Simulation summary

- erbium-doped HfO₂ in the polar Pca2_1 phase, Er on 12.5% of cation sites with compensating V_O on 3.12% of O sites, relaxed lattice parameters and positions (zero stress), one Hf₂₈Er₄O₆₂ SQS, no configurational averaging: LDA (remark: not checked against measurements; 4f levels left out) computed band gap (counting any defect levels) 3.8 eV
- polar orthorhombic (Pca21) ZrO2 with Ga on 3.12% of the cation sites and F on 1.56% of the anion sites, stress-free, one quasi-random Zr31GaO63F cell: HSE06 on r²SCAN+rVV10 geometries (remark: not checked against measurements) computed band gap (counting any defect levels) 5.6 eV
- anatase TiO₂ supercell of 8 formula units with 1 Ti replaced by Gd and 1 H added interstitially, minimum-energy configuration among those examined, symmetry P1, at zero applied stress: DD-PBE0 on r²SCAN+rVV10 geometries (remark: not checked against measurements; 4f levels left out) computed band gap 3.9 eV
- cation-deficient wurtzite GaN with 2.08% of cation sites vacant to compensate Zr on 6.25% of cation sites, zero stress, single Ga₄₄Zr₃N₄₈ SQS, lowest-energy unconstrained switching path found, 48 f.u. reversed: HSE06 on r²SCAN+rVV10 geometries computed band gap (at the transition state) 2.2 eV
- Sr and Hf co-doped wurtzite AlN (25% and 25% of cation sites, respectively), relaxed lattice parameters and positions (zero stress), one Al₂₄Sr₁₂Hf₁₂N₄₈ SQS, no configurational averaging: HSE (remark: this method missed its lab check) computed band gap (counting any defect levels) 2.5 eV
- monoclinic HfO₂ (P21/c), in-plane cell vectors of the polar phase's (101) plane scaled by +1% biaxial strain, own orientation of lowest energy: r²SCAN+rVV10 (remark: not checked against measurements; the monoclinic phase is strongly distorted) computed band gap 5.3 eV
- In-Ta co-doped Pbcn ZrO₂ (12.5 cat.% In, 12.5 cat.% Ta), relaxed lattice parameters and positions (zero stress), one Zr₂₄In₄Ta₄O₆₄ SQS, no configurational averaging: GGA-PBEsol (remark: not checked against measurements) computed band gap (counting any defect levels) 3.9 eV
- dysprosium-doped Hf₀.₅Zr₀.₅O₂ in the polar Pca2_1 phase, Dy on 6.25% of cation sites with compensating V_O on 1.56% of O sites, relaxed lattice parameters and positions (zero stress), one Hf₁₅Zr₁₅Dy₂O₆₃ SQS, no configurational averaging: GGA-PBEsol (remark: not checked against measurements; 4f levels left out) computed band gap (counting any defect levels) 3.4 eV
- brookite TiO2 with 4 Ga for Ti and 2 O vacancies in 8 formula units, lowest arrangement found, stress-free, space group P21: HSE06 on r²SCAN+rVV10 geometries (remark: not checked against measurements; the brookite cell's phonons weren't tested) computed band gap 4.2 eV
- anatase cell of 16 TiO₂ units with 1 N and 1 F occupying O positions, lowest-energy ordering found, stress-free Pmm2 structure: DD-PBE0 on r²SCAN+rVV10 geometries (remark: not checked against measurements) computed band gap 3.1 eV
- La- and Ta-codoped o-HfO₂ (Pca2₁), La at 6.25% and Ta at 6.25% of the cation sublattice, (001) film, in-plane biaxial strain 0%, a single quasi-random Hf₂₈La₂Ta₂O₆₄ configuration: HSE06 on r²SCAN+rVV10 geometries (remark: not checked against measurements) computed band gap (counting any defect levels) 5.3 eV
- monoclinic (P21/c) Hf0.5Zr0.5O2 with uncompensated vacancies on 3.12% of the O sites, clamped to the polar phase's (001) plane at +2% biaxial strain, in its own lowest orientation, one quasi-random Hf16Zr16O62 cell: HSE06 on r²SCAN+rVV10 geometries (remark: not checked against measurements) computed band gap (counting any defect levels) 1.8 eV
- polar orthorhombic (space group No. 29) Hf₀.₅Zr₀.₅O₂ co-substituted with La (6.25% of cation sites) and Al (6.25% of cation sites) plus compensating O-site vacancies (3.12% of O sites), relaxed lattice parameters and positions (zero stress), one Hf₁₄Zr₁₄La₂Al₂O₆₂ SQS, no configurational averaging: HSE (remark: not checked against measurements; the polar phase is strongly distorted) computed band gap (counting any defect levels) 5.2 eV
- wurtzite AlN with Lu on 8.33% of the cation sites, (0001) film at +1% biaxial strain, one quasi-random Al44Lu4N48 cell, uniform polarization reversal through the layered hexagonal structure: HSE06 on r²SCAN+rVV10 geometries computed band gap (at the transition state) 4.1 eV
- Pca21-phase HfO₂ with aluminum on 6.25% of its cation sites, 1.56% of its O sites vacant to compensate and a further 3.12% vacant without compensation, relaxed lattice parameters and positions (zero stress), one Hf₃₀Al₂O₆₁ SQS, no configurational averaging: r²SCAN (remark: not checked against measurements) computed band gap (counting any defect levels) 1.2 eV
- non-polar orthorhombic (Pbcn) HfO2 with uncompensated vacancies on 1.56% of the O sites, clamped to the polar phase's (001) plane at -2% biaxial strain, in its own lowest orientation, Hf32O63 cell: HSE06 on r²SCAN+rVV10 geometries (remark: not checked against measurements) computed band gap (counting any defect levels) 2.9 eV